DFT-r2SCAN run on C interstitial near the interface of SiO2 on the (0001) and (000-1) faces of 4H-SiC, model 3, 3.6 Å into the 4H-SiC from interface 2, the C face, (000-1), of 4H-SiC against SiO2, bonded to 1 C + 3 Si at charge +2, bonded to 1 C + 3 Si at charge -2 (remark: one site in one model; includes a wider rearrangement of the stack; its depth differs with its charge; the same calculation in HSE06 missed its lab check) finished: effective correlation energy U (charge 0) = 0.03 eV
DFT-r2SCAN run on an O vacancy near the interface of amorphous Al2O3 on ZnO(11-20), 0.6 Å into the ZnO from interface 2, at a site bonded to 1 Al + 3 Zn (remark: one site in one model; the same calculation in HSE06 missed its lab check) finished: effective correlation energy U (charge +1) = -0.41 eV
DFT-r2SCAN run on H interstitial in the interfacial region of HfO2 on Ga-terminated (001) GaAs, 5.4 Å into the GaAs from interface 2, the lower cation-terminated (001) face of GaAs against HfO2, bonded to 1 As + 1 Ga at charge +1, bonded to 1 Ga at charge -1 (remark: one site in one model; its depth differs with its charge; the same calculation in HSE06 missed its lab check) finished: effective correlation energy U (charge 0) = -0.59 eV
TASK run on silicon monovacancy near the interface of HfO2 with the (001) face of silicon, 3.0 Å into the Si from interface 2, the lower (001) face of Si against HfO2, at a site bonded to 4 Si (remark: one site in one model; a nearby site is lower; a lower state of another sort isn't counted; not converged with the cell's size; a broken-symmetry spin state; the same calculation in HSE06 missed its lab check) finished: effective correlation energy U (charge +1) = 0.23 eV, effective correlation energy U (charge 0) = 0.65 eV